First-principles data

Crystal & Symmetry & Functional & Result & observed \\
\hline
YSc3O6 & Ia-3 & HSE06 hybrid DFT & calculated least direct gap 5.47 eV & - \\
monoclinic As2Se3 & P21/c & HSE06 hybrid DFT & calculated least direct gap 2.31 eV; calculated band gap with spin-orbit coupling 1.97 eV & band gap 1.8 eV; As2Se3 (phase not stated): smallest direct gap 2.2 eV (single crystal, optical absorption and photoconduction) \\
Mg$_{3}$O$_{6}$W & Ia-3, cubic & HSE06 hybrid DFT & calculated least direct gap 5.06 eV; density 5.45 g/cm³; energy above competing phases 41 meV/atom & - \\
CLaNaO$_{4}$ & Pnma, orthorhombic & HSE06 hybrid DFT & calculated least direct gap 6.16 eV & - \\
BO$_{5}$PbV & P3$_{1}$21, trigonal & HSE06 hybrid DFT & calculated least direct gap 3.83 eV & - \\
Al$_{2}$Mn$_{3}$O$_{12}$Si$_{3}$ & Ia-3d, cubic & HSE06 hybrid DFT & calculated least direct gap 5.44 eV; density 4.20 g/cm³; energy above competing phases 5 meV/atom & density 4.2 g/cm³ (spessartine, specific gravity) \\
Be$_{3}$CdS$_{4}$ & I-42m, tetragonal & HSE06 hybrid DFT & calculated least direct gap 4.10 eV & - \\
K$_{2}$Mo$_{3}$S$_{4}$ & R-3, rhombohedral & HSE06 hybrid DFT & calculated least direct gap 0.98 eV; calculated band gap with spin-orbit coupling 0.81 eV & - \\
Cl$_{2}$S$_{3}$Zn$_{4}$ & I-4m2, tetragonal & HSE06 hybrid DFT & calculated least direct gap 3.88 eV & - \\
KMnS2 & P-1 & HSE06 hybrid DFT & calculated least direct gap 1.95 eV & - \\
Ba2GeSi3 & Pnma & HSE06 hybrid DFT & calculated least direct gap 1.24 eV; calculated band gap with spin-orbit coupling 1.14 eV & - \\
barium carbodiimide & Pa-3, cubic & HSE06 hybrid DFT & calculated least direct gap 5.39 eV; calculated band gap with spin-orbit coupling 5.09 eV & - \\
ordered Mg$_{0.6}$Hg$_{0.4}$Se & I-4m2, tetragonal & HSE06 hybrid DFT & calculated least direct gap 1.45 eV; calculated band gap with spin-orbit coupling 1.35 eV & - \\
FeCrWO6 & P42nm & r2SCAN+U & calculated least direct gap 1.59 eV; calculated band gap with spin-orbit coupling 1.47 eV & - \\
Ga4SnS7 & Pc & HSE06 hybrid DFT & calculated least direct gap 3.45 eV; calculated band gap with spin-orbit coupling 3.24 eV & band gap 3.1 eV (monoclinic) \\
CuO$_{4}$Tc & P-1, triclinic & HSE06 hybrid DFT & calculated least direct gap 0.54 eV & - \\
RbScTe$_{2}$ & R-3m, rhombohedral & HSE06 hybrid DFT & calculated least direct gap 2.27 eV; calculated band gap with spin-orbit coupling 1.27 eV & - \\
Br$_{6}$ThTl$_{2}$ & C2/c, monoclinic & HSE06 hybrid DFT & calculated least direct gap 4.07 eV; calculated band gap with spin-orbit coupling 3.90 eV & - \\
Cu$_{2}$GeSe$_{4}$Sr & Ama2, orthorhombic & HSE06 hybrid DFT & calculated least direct gap 1.85 eV; calculated band gap with spin-orbit coupling 1.70 eV & - \\
BaO$_{8}$Si$_{3}$Sr & P2$_{1}$/c, monoclinic & HSE06 hybrid DFT & calculated least direct gap 6.22 eV & - \\
Ag$_{2}$O$_{12}$Sr$_{7}$ & R32, rhombohedral & HSE06 hybrid DFT & calculated least direct gap 2.33 eV & - \\
BrGaS$_{4}$Zn$_{3}$ & I-4, tetragonal & HSE06 hybrid DFT & calculated least direct gap 2.53 eV & - \\
BrFeN$_{70}$W$_{4}$ & P1, triclinic & HSE06 hybrid DFT & calculated least direct gap 0.56 eV & - \\
KO$_{12}$V$_{3}$Zr$_{2}$ & R-3c, rhombohedral & HSE06 hybrid DFT & calculated least direct gap 4.54 eV & - \\
InKS$_{2}$ & I4/mcm, tetragonal & HSE06+D3 & calculated least direct gap 3.41 eV; calculated band gap with spin-orbit coupling 3.38 eV; density 3.80 g/cm³; energy above competing phases -57 meV/atom & - \\
K$_{3}$NaO & Pm-3m, cubic & HSE06 hybrid DFT & calculated least direct gap 0.82 eV & - \\
Bi(HSeO$_{3}$)(SeO$_{3}$) & Cmc2$_{1}$ & HSE06 hybrid DFT & calculated least direct gap 5.25 eV & - \\
As$_{3}$GaO$_{9}$ & P2$_{1}$/c, monoclinic & HSE06 hybrid DFT & calculated least direct gap 4.88 eV; calculated band gap with spin-orbit coupling 4.76 eV & - \\
Cu$_{2}$RaS$_{4}$Ti & P222$_{1}$, orthorhombic & HSE06 hybrid DFT & calculated least direct gap 2.60 eV; calculated band gap with spin-orbit coupling 2.31 eV & - \\
Cd$_{3}$Cl$_{2}$S$_{2}$ & I2$_{1}$3, cubic & HSE06 hybrid DFT & calculated least direct gap 3.42 eV; calculated band gap with spin-orbit coupling 3.37 eV & - \\
AgHgO$_{4}$V & Imma, orthorhombic & HSE06 hybrid DFT & calculated least direct gap 2.59 eV & - \\
CoNNa$_{2}$ & P-3m1, trigonal & HSE06 hybrid DFT & calculated least direct gap 2.24 eV & - \\